Calculated properties

Calculations on Os_Ti in rutile titanium dioxide (charge +1, spin 3/2, about D2h symmetry, nucleus: Ti with 6 O at 1.91 to 2.01 Å, 3.6 Å from the atom with the most spin, mean of 4 alike) with r2SCAN on HSE06 geometries (remark: not checked against measurements) yield a quadrupole coupling eQVzz/h of ⁴⁷Ti of -17.1 MHz.